DFT results

We ran r2SCAN on an In atom (with a share of the trapped electrons; neighbours O at 2.13, 2.20, 2.21 and 2.32 Å; nearest metal Ga at 2.70 Å; 2.87 Å from the defect) at interstitial H (charge -1; as a hydroxyl; nearest metals Zn at 2.5 Å, Ga at 2.6 Å, In at 2.8 Å, In at 2.9 Å and In at 3.0 Å) in amorphous 2:3:1 indium-gallium-zinc oxide (remark: not checked against measurements; a learned potential made the glass; metals trap two of the electrons, and in HSE06 such forms are almost never as stable as charge +1; includes a lasting rearrangement of the glass; without the cell's charged background, about 0.2 eV higher per unit of positive charge; with the core hole its sign may differ) and found that its initial-state In 1s core-level binding energy shift relative to the In average in the defect-free film is 0.00 eV and its initial-state indium 1s core-electron binding energy minus that of the same atom without the defect is -0.29 eV. When a Si atom (in Cl4Si2; bonded to 2 Cl and Si, and to O of the surface; one of 2 alike) of reacted Si2Cl6 (split into Cl4Si2 (on O and Zr) and 2 × Cl (on Zr)) on pristine monoclinic ZrO2(-111) (adsorption density 0.75 nm⁻²) is calculated with r²SCAN on r²SCAN+rVV10 geometries (remark: other products may be lower), the ground-state q_Bader(Si) is 2.47 e, the atoms-in-molecules (AIM) charge on Si with the core vacancy present and its charge counted is 1.69 e, the adsorbate's uptake of Bader electrons in response to core ionisation (overstates the charge transfer) is 0.31 and the highest minus lowest initial-state Si 2p3/2 core-level shift (CLS) among like atoms is 0.28 eV. When the reaction Ge-H* + Hf(NEtMe)4 → Ge-Hf(NEtMe)3* + HNEtMe (ligand exchange on a hydrogen-ended surface) on Ge(100)-(2×1):H, one H per surface dimer atom (periodic surface cell, 1.28 nm²) is calculated with r²SCAN+rVV10 (remark: not checked against measurements; a lower path may exist), the transition-state energy relative to the adsorbed state is 0.30 eV, the transition state energy with respect to the isolated reactants is -0.53 eV, the E_b,rev referenced to the adsorbed products is 0.44 eV and the effective energy barrier including the desorption step (largest climb from any state to any later state) is 0.41 eV. We ran ωB97M-V//ωB97X-D3(BJ) on the gas-phase dissociative ionization e⁻ + SiMe2Cl2 → SiMe2Cl⁺ + Cl + 2 e⁻ (remark: not checked against measurements) and found that its minimum energy thermochemically required for the reaction at 0 K is 11.59 eV. We ran r2SCAN on Ta at the Σ5 (001) twist grain boundary in fcc Rh (Γ = 1/0.72 atoms/nm²) (remark: only its sign was checked against measurements) and found that its effect of solute on work of separation, per solute atom, Rice-Wang (positive = cohesion-enhancing, negative = embrittling), ground-state solute site on either fracture surface is -0.24 eV and its segregation-induced change in ideal work of fracture per unit area, solute at its most stable site on either fracture surface is -0.05 J/m^2. When the etch reaction InF3(s) + 2 HNMe2(g) → InF(NMe2)2(g) + 2 HF(g) of bulk solid InF3 in R-3c is calculated with rev-vdW-DF2//r²SCAN+rVV10 (remark: only r2SCAN+rVV10 has a lab check's verdict), the energy change of the overall reaction per etched atom is 3.76 eV. When H interstitial in an amorphous In-Ga mixed oxide (In:Ga = 3:1 by moles of metal) (total charge -1, r(H–Ga) = 1.53 Å, r(H–In) = 2.27 Å, r(H···O) = 2.14 Å to the nearest O) is calculated with r2SCAN (remark: a learned potential made the glass; this method's wavenumbers just missed their lab check), the largest harmonic wavenumber of the hydrogen vibrations is 2108 1/cm and the net charge on H by Bader partitioning is -0.41 e. We ran B2GP-PLYP-D3(BJ)//ωB97X-D3(BJ) on gaseous H2NO (name: aminoxyl radical) (remark: not checked against measurements) and found that its IE_v is 9.54 eV, its adiabatic IE is 9.19 eV, its adiabatic electron affinity (AEA) is 0.10 eV and its negative-ion vertical detachment energy is 0.71 eV. We ran PBEsol + Boltzmann transport with a constant mean free path on Cu2MgLa2 in P4/mbm (geometry optimized at the r²SCAN level) (remark: not checked against measurements) and found that its relative resistivity change in a transverse magnetic field (orbital effect, averaged over three axes, B times mean free path of 100 T nm) is 2.9 %, its relative resistivity change in a transverse magnetic field (orbital effect, averaged over three axes, B times mean free path of 1000 T nm) is 72 %, its longitudinal Lorentz-force magnetoresistance Δρ/ρ_0 (three-axis mean, B × mean free path = 100 T nm) is 1.5 % and its longitudinal Lorentz-force magnetoresistance Δρ/ρ_0 (three-axis mean, B × mean free path = 1000 T nm) is 28 %. When the reaction Hf(CO)* + CO(g) → Hf(CO)2* at a top Hf atom (originally bonded to already come out onto the surface, 6.3 Å from its site, and has 6 F) on F-terminated m-HfO2(-111) (18.3 F nm⁻²) (1.31 nm² cell of a rebuilt version of the surface) is calculated with ωB97M-V//r²SCAN+rVV10 (remark: not checked against measurements; a state may be metastable; the surface has many rebuilt forms, and lower ones may exist; the surface is metastable, as it has a lower form), the reaction energy of the ligand's uptake is -0.50 eV. When the gas-phase reaction Si(NMe2)4 + H2O → Si(NMe2)3(OH) + HNMe2 is calculated with r²SCAN-D4//PBE0-D3(BJ) (remark: not checked against measurements), the reaction enthalpy at 298 K is -44.9 kJ mol⁻¹. We ran rev-vdW-DF2 on HF adsorbed on the Al/Ir termination of IrAl(110) and found that its adsorption-induced change in zero-point energy is 0.02 eV, its net Bader charge of the adsorbate is -0.16 e, its ΔWF on adsorption, 1.02 nm² per adsorbate is 0.01 eV and its maximum harmonic vibrational wavenumber of the adsorbate is 2921 1/cm. We ran LAK on r²SCAN geometries on bulk SnO2 (P42/mnm) in which Se substitutes for 2.08 mol% of the O (dopant density 1.1×10²¹ cm⁻³) (periodic array of neutral dopants, at the undoped r2SCAN lattice, site symmetry m, no spin-orbit coupling) (remark: the same calculation in HSE06 missed its lab check; another form is close in energy, and other methods may prefer it; other states lie between the host-like edges) and found that its calculated E_g(doped) − E_g(undoped), taken between host-like band edges is 0.206 eV. We ran r²SCAN+rVV10 on wz-Al0.83Sc0.17N with a cation-site Y concentration of 8.33% (σ = 0, single SQS configuration, Al36Sc8Y4N48) and found that its ε_⊥^S (static, E ⊥ c) is 9.27 and its low-frequency dielectric constant for E ∥ c, clamped cell is 12.14. When the reaction Ti(N(CH3)2)4* + H* → Ti(N(CH3)2)3* + HN(CH3)2* on Al-terminated Al3Ti(110) is calculated with r²SCAN+rVV10//rev-vdW-DF2 (remark: this method puts whole depositions too far uphill), the reaction energy at infinite separation of the adsorbed species is -1.32 eV. We ran r²SCAN+rVV10 on the band of the symmetric N-H stretch of weakly hydrogen-bonded NH2 bonded to Al (6 modes per cell) at the reacting site before the step N-H* + HfCl4 → N-HfCl3* + HCl on AlN(10-10) with NH2 and H coadsorbed one per site on all first-layer Al and N atoms respectively (supercell cross-section 0.9 nm²) (remark: rough for a hydrogen-bonded group) and found that its ν_anh (Morse estimate) is 3279 1/cm.